compound	space group	method	remark	hole effective mass m_h* harmonically averaged over directions [mₑ]
NaAuTeSe2	C2/c, monoclinic	GGA-PBEsol	doubtful	0.448